Calculated properties

Crystal	Symmetry	System	Method	Remark	N↑ − N↓ in the atom's Voronoi cell [electrons]
diamond cubic silicon	Fd-3m	complex of In on a lattice site and a Fe interstitial defect, charge +1, spin 2, about Cs symmetry, nucleus: In with 4 Si at 2.50 to 2.65 Å and 1 Fe at 2.77 Å, part of the defect, 2.77 Å from the atom with the most spin	PBEsol on HSE06 geometries	another electronic state than HSE06's; not a gapped ground state in this method	0.095